Crystal, Symmetry, System, Method, Result
Fe0.5Pd1.5MnAl, I4/mmm, random alloy, DFT (r2SCAN), mean nearest neighbour distances (Fe–Fe) 2.96 Å; mean nearest neighbour distances (Fe–Pd) 3.07 Å; mean nearest neighbour distances (Fe–Mn) 2.59 Å; mean nearest neighbour distances (Fe–Al) 2.61 Å; mean nearest neighbour distances (Pd–Pd) 3.04 Å; mean nearest neighbour distances (Pd–Mn) 2.66 Å
Sr₀.₇₄₃Sn₀.₂₅₇Te, Fm-3m, random alloy, r2SCAN+rVV10, mean nearest neighbour distances (Sn–Te) 3.25 Å; mean nearest neighbour distances (Sr–Te) 3.32 Å